{"formula": "AlB7N8", "sg": "Cm", "case": "at 1 GPa", "xc": "r2SCAN+D3(BJ)", "longest B–X distance (X = first-shell neighbor) [Å]": 1.510, "relative volume variation [%]": -2.988}
{"formula": "TiB", "sg": "Pnma", "case": "+0.5% biaxial strain in the (001) plane", "xc": "LDA", "longest B–X distance (X = first-shell neighbor) [Å]": 1.793, "lattice strain Δd/d0 of the (001) planes [%]": -0.208}
{"formula": "V3B4", "sg": "Immm", "xc": "PBEsol", "longest B–X distance (X = first-shell neighbor) [Å]": 1.753}
{"formula": "B2NP", "sg": "Pmm2", "xc": "rev-vdW-DF2", "longest B–X distance (X = first-shell neighbor) [Å]": 1.556}
{"formula": "B3N2P", "sg": "Cm", "case": "-2.4% uniaxial strain along [010]", "xc": "PBEsol", "longest B–X distance (X = first-shell neighbor) [Å]": 1.682, "average strain perpendicular to the loading direction [%]": 0.271}
{"formula": "B3Sb2As", "sg": "Imm2", "xc": "PBEsol", "longest B–X distance (X = first-shell neighbor) [Å]": 2.271}
{"formula": "GaB2P3", "sg": "Cmc21", "case": "+1.2% biaxial strain in the (100) plane", "xc": "PBE", "longest B–X distance (X = first-shell neighbor) [Å]": 2.133, "lattice strain Δd/d0 of the (100) planes [%]": -0.332}
{"formula": "AlB2P3", "sg": "Cmcm", "case": "at 2 GPa", "xc": "rev-vdW-DF2", "longest B–X distance (X = first-shell neighbor) [Å]": 1.906, "relative volume variation [%]": -6.368}
{"formula": "kotoite-type Mg3B2O6", "case": "-3% biaxial strain in the (010) plane", "xc": "PBEsol", "longest B–X distance (X = first-shell neighbor) [Å]": 1.389, "lattice strain Δd/d0 of the (010) planes [%]": 1.959}
{"formula": "Al5B2P7", "sg": "Imm2", "case": "-1.5% biaxial strain in the (001) plane", "xc": "PBEsol", "longest B–X distance (X = first-shell neighbor) [Å]": 2.093, "lattice strain Δd/d0 of the (001) planes [%]": 1.227}
{"formula": "CoW2B2", "sg": "Immm", "case": "-0.5% uniaxial strain along [100]", "xc": "PBEsol", "longest B–X distance (X = first-shell neighbor) [Å]": 2.060, "average strain perpendicular to the loading direction [%]": 0.154}
{"formula": "Al3B5N8", "sg": "Pmm2", "case": "at 2 GPa", "xc": "rev-vdW-DF2", "longest B–X distance (X = first-shell neighbor) [Å]": 1.604, "relative volume variation [%]": -4.757}